DFT results

formula & symmetry & theory & result \\
\hline
MgCoMn$_2$B (magnesium cobalt manganese boride) & P4/mmm, no. 123 & PET-OMat-S (machine-learned potential) & shear modulus (VRH average) 61.01 GPa; Hill Young's modulus E$_H$ 153.5 GPa; C11 236.1 GPa; C12 10.18 GPa; C13 52.84 GPa; C33 254.9 GPa \\
TaVSi (tantalum vanadium silicide) & P$\bar{6}$2m, no. 189 & PET-OMat-S (machine-learned potential) & shear modulus (VRH average) 99.12 GPa; Hill Young's modulus E$_H$ 254.2 GPa; C11 329.4 GPa; C12 111.7 GPa; C13 159.1 GPa; C33 240.7 GPa \\
Cu4AgSn & C2 & MACE-MPA-0 (machine-learned potential) & shear modulus (VRH average) 27.77 GPa; Hill Young's modulus E$_H$ 76.81 GPa; Poisson's ratio ν$_H$ in the Hill approximation 0.383; longitudinal wave speed c$_L$ in a polycrystal 4.010 km s⁻¹; transverse acoustic velocity v$_T$ in polycrystalline form 1.747 km s⁻¹; Debye temperature derived from elastic moduli 240.2 K \\
Mg-Ni-Ga compound Mg$_6$NiGa$_2$ & P$\bar{6}$2m, no. 189 & DFT-HSE06 & shear modulus (VRH average) 27.81 GPa; Hill Young's modulus E$_H$ 70.56 GPa; C11 99.65 GPa; C12 36.10 GPa; C13 33.88 GPa; C33 62.86 GPa \\
ZnHfF$_6$ (zinc hafnium fluoride) & P$\bar{3}$1c, no. 163 & SevenNet-0 (machine-learned potential) & shear modulus (VRH average) 26.59 GPa; Hill Young's modulus E$_H$ 60.48 GPa; C11 49.75 GPa; C12 6.31 GPa; C13 16.62 GPa; C33 84.35 GPa \\
C6N4 & Pm-3m & r2SCAN+D3(BJ) & shear modulus (VRH average) 351.4 GPa; Hill Young's modulus E$_H$ 812.3 GPa; energy relative to the P21/c phase -271.8 meV/atom; Poisson's ratio ν$_H$ in the Hill approximation 0.156; longitudinal wave speed c$_L$ in a polycrystal 16.20 km s⁻¹ \\
Nb8Re & I4/mmm & GFN1-xTB (tight binding) & shear modulus (VRH average) 44.43 GPa; Hill Young's modulus E$_H$ 116.2 GPa; C11 145.2 GPa; C12 73.82 GPa; C13 77.87 GPa; C33 154.9 GPa \\
Ge$_3$SiV$_6$Zr$_2$ & C2, no. 5 & MACE-MPA-0 (machine-learned potential) & shear modulus (VRH average) 75.91 GPa; Hill Young's modulus E$_H$ 194.1 GPa; Poisson's ratio ν$_H$ in the Hill approximation 0.279; longitudinal wave speed c$_L$ in a polycrystal 6.140 km s⁻¹; transverse acoustic velocity v$_T$ in polycrystalline form 3.401 km s⁻¹; Debye temperature derived from elastic moduli 452.6 K \\